Calculated properties

mTASK run on orthorhombic PbHg3S2Se2 in Pmm2, Amm2 atomic arrangement finished: CBM effective mass = 0.55 mₑ